DFT results

MgBC (P$\bar{6}$m2, no. 187), (11$\bar{2}$0) face, film 7.1 angstroms in thickness
functional: PBE
work function: 3.35 eV

HfSSe, Bi substituting for Hf in a sheet, 25% Bi
functional: r2SCAN
remark: doubtful
work function: 6.06 eV